{"formula": "Fe3PbSi2", "sg": "No. 187", "xc": "MACE-MPA-0 (machine-learned potential)", "bulk modulus [GPa]": 130}
{"formula": "Ga2PbBr6", "sg": "R3", "xc": "SevenNet-0+D3(BJ) (machine-learned potential)", "bulk modulus [GPa]": 14}
{"formula": "Cu2HgTiTe4", "sg": "I-42m", "xc": "PET-OMAD-S (machine-learned potential)", "bulk modulus [GPa]": 53}
{"formula": "CoRh2Ti3", "sg": "No. 123", "xc": "GGA-PBEsol", "bulk modulus [GPa]": 199}
{"formula": "AgAuCu10", "sg": "No. 12", "xc": "GGA-PBEsol", "bulk modulus [GPa]": 164}
{"formula": "AlAsSnSe", "sg": "P3m1", "xc": "MACE-MPA-0+D3(BJ) (machine-learned potential)", "bulk modulus [GPa]": 22}
{"formula": "As4Ba3P2Sr3", "sg": "No. 189", "xc": "PET-OMAD-S (machine-learned potential)", "bulk modulus [GPa]": 40}
{"formula": "NaLi2AlF6", "sg": "R-3", "xc": "GGA-PBEsol", "bulk modulus [GPa]": 60}
{"formula": "Ca2MgSe3", "sg": "P-3m1", "xc": "PET-OMAD-S (machine-learned potential)", "bulk modulus [GPa]": 53}
{"formula": "C2O6RbSc", "sg": "No. 148", "xc": "HSE", "bulk modulus [GPa]": 46}
{"formula": "MgSi2", "sg": "No. 166", "xc": "r²SCAN", "bulk modulus [GPa]": 71}
{"formula": "AuCsTe2Zn", "sg": "No. 67", "xc": "GGA-PBEsol", "bulk modulus [GPa]": 19}
{"formula": "Sb3Sc4Se", "sg": "No. 65", "xc": "HSE", "bulk modulus [GPa]": 75}
{"formula": "Cu2MgTi", "sg": "No. 225", "xc": "PET-OMAD-S (machine-learned potential)", "bulk modulus [GPa]": 108}
{"formula": "SiSrZn3", "sg": "No. 107", "xc": "GGA-PBEsol", "bulk modulus [GPa]": 68}
{"formula": "I4InLiNa2", "sg": "No. 139", "xc": "GGA-PBEsol", "bulk modulus [GPa]": 18}